Within WC, Ta₃Rh₅ in No. 65 (under biaxial strain of +1.6% in the (001) plane) is found to have a density of states within about 0.2 eV of the Fermi level of 0.792 states/eV per atom.